First-principles data

With r2SCAN, we obtain for PdAu3Zn4 (Pmma) an energy of formation of -0.32 eV/atom.

With r2SCAN+rVV10, we obtain for ZnCsAs (P-6m2) an energy of formation of -0.57 eV/atom.

Calculations on YNi6Si6 (P-4b2) with r2SCAN yield an energy of formation of -0.66 eV/atom.

Calculations on Sn4Pt2Ca (Pnma) with r2SCAN yield an energy of formation of -0.61 eV/atom.

Calculations on Sr2IrPt3Si4 (P-4m2) with r2SCAN yield an energy of formation of -0.96 eV/atom.

Calculations on Rb5SI2Br (Cmcm) with r2SCAN+rVV10 yield an energy of formation of -1.57 eV/atom.

With r2SCAN+rVV10, we obtain for BaAg2NpBr8 (P-1) an energy of formation of -1.41 eV/atom.

With r2SCAN+rVV10, we obtain for C6H15Cu6NS5 (P-1) an energy of formation of -0.12 eV/atom.